Formula; Case; Functional; Remark; Result
aqueous reaction in which water, with the help of ethane-1,2-diamine, splits the Si–C bond of Si(OH)3–CH3 (a cluster model of a low-dielectric-constant organosilicate); 3 further explicit waters, etchant at 1 mol/L, associative path; r2SCAN-D4/SMD//B3LYP-D4; "this method missed its lab check; the change with temperature is unreliable"; log₁₀(k_TST/s⁻¹) per bond (80 °C, [etchant] = 1 M) -10.3
the aqueous cleavage of the Si-N bond of Si(NH2)3-NHSi(NH2)3 (a cluster model of silicon nitride) by HF2⁻; 3 further explicit waters, etchant at 1 mol/L, associative path; ωB97M-V/C-PCM//B3LYP-D4; "this method missed its lab check; the change with temperature is unreliable; probably overstates the barrier, as another protonated group would leave first; ωB97M-V's Si-N barriers are far below those from measured etch rates"; log₁₀(k_TST/s⁻¹) per bond (80 °C, [etchant] = 1 M) 4.4
cleavage of the Si–C bond in Si(OH)3-CH2SiH3 (model cluster for SiC or SiCO) by aqueous HF2⁻; 4 further explicit waters, etchant at 1 mol/L, associative path; LC-ωPBE-D3(BJ)/SMD//B3LYP-D4; "this method missed its lab check; the change with temperature is unreliable"; log₁₀(k_TST/s⁻¹) per bond (80 °C, [etchant] = 1 M) -11.7
H2PO4⁻-promoted hydrolytic scission of the Si–N bond of the Si3N4 model cluster Si(NHSiH3)2(OH)-NHSiH3 in water; 3 further explicit waters, etchant at 1 mol/L, associative path; PBE0-D3(BJ)/SMD//B3LYP-D4; "this method missed its lab check; the change with temperature is unreliable; ωB97M-V's Si-N barriers are far below those from measured etch rates"; "log₁₀(k_TST/s⁻¹) per bond (80 °C, [etchant] = 1 M) 0.0; log₁₀(k_TST/s⁻¹) per bond (160 °C, [etchant] = 1 M) 0.5"
Si–N bond cleavage in the silicon oxynitride cluster model Si(NHSiH3)(OSiH3)(OH)-NHSiH3 by HF in aqueous solution; 3 further explicit waters, etchant at 1 mol/L, associative path; ωB97M-V/C-PCM//B3LYP-D4; "this method missed its lab check; the change with temperature is unreliable; ωB97M-V's Si-N barriers are far below those from measured etch rates"; log₁₀(k_TST/s⁻¹) per bond (80 °C, [etchant] = 1 M) 3.0
aqueous wet-etch step in which two HF together break the Ge-O bond of the GeO2 model Ge(OH)3-OGe(OH)3; 3 further explicit waters, etchant at 1 mol/L, its parts already together, associative path; ωB97M-V/C-PCM//B3LYP-D4; "this method missed its lab check; the change with temperature is unreliable"; log10 of the Eyring rate constant per bond (s⁻¹) at 80 °C and 1 M preassociated etchant 3.6
wet-etch step in which aqueous HF2⁻ breaks the Si-Ge bond of Si(OSiH3)2(GeH3)-GeH3 (cluster model for SiGe with native oxide on top); 3 further explicit waters, etchant at 1 mol/L, associative path; r2SCAN-D4/SMD//B3LYP-D4; "this method missed its lab check; the change with temperature is unreliable; ωB97M-V's barriers for Ge and SiGe are far above those from measured etch rates"; log₁₀(k_TST/s⁻¹) per bond (80 °C, [etchant] = 1 M) 4.9
aqueous cleavage of the Zn-O bond of Zn(OH)(H2O)2-OZn(OH)(H2O)2 (a cluster model of an oxide of In, Ga, Zn or Sn, such as IGZO or ITO) by water; 3 further explicit waters, in pure water, hydrolysis; LC-ωPBE-D3(BJ)/SMD//B3LYP-D4; "this method missed its lab check; the change with temperature is unreliable; the metal has fewer neighbors than in many solids, so may react far more easily than its film; the metal may hold too few waters; ωB97M-V's barriers on metals are below measured ones; forms with a further bridge, which can be much lower, were left out"; "log10(k_Eyring/s⁻¹) per bond at 80 °C in pure water 7.1; log10(k_Eyring/s⁻¹) per bond at 160 °C in pure water 6.5"
the aqueous cleavage of the Si-O bond of Si(OH)3-OSiH3 (a cluster model of SiO2) by H3PO4; 3 further explicit waters, etchant at 1 mol/L, associative path; r2SCAN-D4/SMD//B3LYP-D4; "this method missed its lab check; the change with temperature is unreliable"; "log₁₀(k_TST/s⁻¹) per bond (80 °C, [etchant] = 1 M) 1.4; log₁₀(k_TST/s⁻¹) per bond (160 °C, [etchant] = 1 M) 1.5"
reaction in which H2O2 in water oxidizes the germanium–tin bond of the GeSn model cluster Ge(OH)3-SnH3; 3 further explicit waters, etchant at 1 mol/L, multistep oxidation; LC-ωPBE-D3(BJ)/SMD//B3LYP-D4; "this method missed its lab check; the change with temperature is unreliable"; log₁₀(k_TST/s⁻¹) per bond (80 °C, [etchant] = 1 M) -11.5
aqueous cleavage of the Ga-O bond of Ga(OH)2(H2O)-OZn(OH)(H2O)2 (a cluster model of an oxide of In, Ga, Zn or Sn, such as IGZO or ITO) by HF with H3O⁺; 3 further explicit waters, etchant at 1 mol/L, its parts already together, a path on which the metal first binds the new group; r2SCAN-D4/SMD//B3LYP-D4; "this method missed its lab check; the change with temperature is unreliable; the metal has fewer neighbors than in many solids, so may react far more easily than its film; the metal may hold too few waters; ωB97M-V's barriers on metals are below measured ones; forms with a further bridge, which can be much lower, were left out"; log10 of the Eyring rate constant per bond (s⁻¹) at 80 °C and 1 M preassociated etchant 4.0
aqueous-phase reaction of OH⁻ with the hydrogen-terminated Si10 cage that cleaves the Si(OH)-Si bond at a corner representing the (111) surface; 3 further explicit waters, etchant at 1 mol/L, direct path with no adduct; PBE0-D3(BJ)/SMD//B3LYP-D4; "this method missed its lab check; the change with temperature is unreliable; a lower path may exist"; log₁₀(k_TST/s⁻¹) per bond (80 °C, [etchant] = 1 M) -0.5